Calculated properties

G0W0@ωB97X-D3(BJ)//ωB97X-D3(BJ) predicts that gaseous PhPO3H2 (name: phenylphosphonic acid) has a binding energy of occupied level 13 (counted from the highest, with levels of like energy grouped) of 15.7 eV, a binding energy of occupied level 14 (counted from the highest, with levels of like energy grouped) of 16.5 eV, a binding energy of occupied level 15 (counted from the highest, with levels of like energy grouped) of 17.7 eV, a binding energy of occupied level 16 (counted from the highest, with levels of like energy grouped) of 18.7 eV and a binding energy of occupied level 17 (counted from the highest, with levels of like energy grouped) of 19.7 eV.

HSE06 on r2SCAN geometries predicts that an In atom (bonded to 6 O; 3.59 Å from the defect) at an O vacancy (charge +2; the missing O was bonded to 2 In and 2 Ga; nearest metals Ga at 2.4 Å, In at 2.5 Å, Ga at 2.6 Å, In at 2.9 Å and In at 3.6 Å) in non-crystalline In–Ga–Zn oxide with [In]:[Ga]:[Zn] = 2:3:1 (remark: such values missed their lab check, which had only other elements; a learned potential made the glass; the sign means little, as η is near 1) has a quadrupole coupling C_Q of ¹¹⁵In of -205 MHz.

HSE06 on r2SCAN geometries gives an O atom (bonded to 1 In, 1 Ga and 2 Zn; 2.94 Å from the defect) at an O vacancy holding one H (charge +1; as H on metal; the missing O was bonded to 1 In, 1 Ga and 1 Zn; nearest metals Ga at 1.9 Å, In at 2.1 Å, Zn at 2.2 Å, Ga at 3.5 Å and Zn at 3.6 Å) in amorphous In-Ga-Zn oxide (In:Ga:Zn = 1:4:1) (remark: such values missed their lab check; a learned potential made the glass; the sign means little, as η is near 1) a quadrupole coupling C_Q of ¹⁷O of 2.03 MHz.

TASK gives a dangling bond of N3≡Si• type near the GaN(1-100)/Si₃N₄ interface (4.5 Å into the amorphous Si3N4 from interface 1) (remark: one site in one model; a metastable level in HSE06; the same calculation in HSE06 missed its lab check) a transition level above valence band of GaN (+1/0) of 2.75 eV and a transition level above valence band of GaN (0/-1) of 3.10 eV.

HISS gives an O vacancy near the SiO₂/Si₀.₇₅Ge₀.₂₅(001) interface, with Si₀.₇₅Ge₀.₂₅ strained to Si (5.7 Å into the amorphous SiO2 from interface 1, total charge 0, reaction: Si-Si + a free H atom → Si• + H-Si, or a bridge of H) (remark: one path at one site in one model; may include a change elsewhere in the stack; not checked against measurements) a forward barrier of 0.05 eV, a reverse barrier of 2.09 eV and a reaction energy (final less initial state) of -2.04 eV.

DFT (r2SCAN) predicts that a Zn atom (bonded to 4 O; 3.52 Å from the defect) at an O vacancy holding one H (charge +1; as H on metal; the missing O was bonded to 1 Ga and 3 Zn; nearest metals Zn at 1.8 Å, Zn at 1.8 Å, Zn at 2.2 Å, Ga at 2.7 Å and Zn at 3.3 Å) in non-crystalline In–Ga–Zn oxide with [In]:[Ga]:[Zn] = 1:1:2 (remark: such values missed their lab check; a learned potential made the glass; the sign means little, as η is near 1) has a quadrupole coupling C_Q of ⁶⁷Zn of -10.6 MHz and a field-gradient asymmetry η of 0.95.

r2SCAN+rVV10 on r2SCAN geometries predicts that brittle cleavage along a (100) sheet of Ge solutes occupying Cu lattice sites in Cu in #225 (3.92 Ge per nm² or 1 per 4 primitive cells of the plane, neutral cell, cut between atomic planes 1.79 Å apart) (remark: not checked against measurements) has a relaxed work of separation (both faces together) of 3.57 J/m².

hybrid DFT (HSE06) gives In replacing Hf near the interface of an amorphous HfO₂ layer on amorphous In₃GaZn₂O₈ (2.1 Å into the amorphous HfO2 from interface 2, at a site bonded to 7 O) (remark: one site in one model) a net spin moment (charge state -1) of 0.00 μB, a length of the In atom's shortest bond, to O (charge state -1) of 2.129 Å and an intrinsic atomic orbital (IAO) charge of the In atom (charge state -1) of 1.17 e.